Calculated properties

RuAl (Pm-3m), Co on Ru's site
functional: r²SCAN + defect scattering theory
remark: not checked against measurements; may not be converged with the cell's size; it's magnetic in only some functionals
residual resistivity in the dilute limit: 0.880 μΩ cm per at.%